DFT results

[DFT (LDA)] (110) Zr2CN surface (space group #123), 6.9 Å film: density of electronic states g(E) within roughly 0.2 eV on either side of the Fermi level = 0.268 states/eV per atom
[DFT (PBEsol)] Mg4Li4As3P (space group #215): longitudinal sound velocity v_l (polycrystalline) = 6.075 km s⁻¹, transverse elastic wave velocity in the polycrystal = 3.736 km s⁻¹, Debye temperature from elastic wave velocities = 460.2 K
[PW91] Al2Ga3InN6 (space group #156): calculated largest energy gap near the Fermi level = 1.147 eV, calculated electronic gap between occupied and empty levels = 1.147 eV
[DFT (PBEsol)] rock-salt LaP (space group Fm-3m), (001) surface, 12.0 Å film: work function Φ = 3.70 eV
[DFT (LDA)] (11-20) SnCdAs2 surface (space group #166), 4.0 Å film: ionisation energy = 5.40 eV
[PET-OMat-S (machine-learned potential)] NiRu3Al4 (space group Im-3m): shear modulus (VRH average) = 105.1 GPa, E_VRH = 265.9 GPa, highest zone-center phonon frequency of the computed cell = 366.9 1/cm, mixing energy relative to RuAl and NiAl in the Pm-3m structure = -52.42 meV per atom, isotropic Poisson ratio (VRH) = 0.265, longitudinal sound velocity v_l (polycrystalline) = 6.663 km s⁻¹
[DFT (PBEsol)] (11-20) NiCoMoSi3 surface (space group #160), 3.8 Å film: calculated bandgap = 0.00 eV
[DFT (PBEsol)] (100) CrB-type YGe surface (space group #63), 8.6 Å film: work function Φ = 3.83 eV
[DFT (PBEsol)] (11-20) SnHgN2 surface (space group #156), 7.1 Å film: mean NN distance = 2.073 Å, film thickness measured between the outermost atomic centers = 6.095 Å, minimum atomic pair distance r_min = 1.977 Å
[DFT (PBE)] PdCd3 (space group Pm-3m), (111) surface, 4.8 Å film: work function Φ = 4.21 eV
[PBE+D3(BJ)] WMoSe4 (space group C2/m), sheet, 1 layer: hole conductivity effective mass (directional harmonic mean) = 0.547 m0
[DFT (LDA)] L12 TiZn3 (space group Pm-3m), (111) surface, 8.9 Å film (remark: doubtful: it includes the strain energy of another functional's geometry): surface energy σ = 1.74 J/m^2
[HSE03] Li2TaNbO6 (space group R3): calculated largest energy gap near the Fermi level = 4.797 eV, calculated electronic gap between occupied and empty levels = 4.797 eV
[DFT (PBE)] PdSeS (space group #29), neutral oxygen at an interstitial site (O_i), 24-atom cell, from the pure elements (remark: doubtful: it includes the strain energy of another functional's geometry): defect formation enthalpy ΔH_f = 0.36 eV
[HSE06@PBE] InAlPAs (space group R3m), (11-20) surface, 4.1 Å film: ionisation energy = 5.96 eV
[MS2] (100) HfO2 surface (space group #137), 3.6 Å film: calculated bandgap = 4.17 eV [experimental value: bulk HfO2 (amorphous): band gap 5.7 eV (electron energy loss spectroscopy)]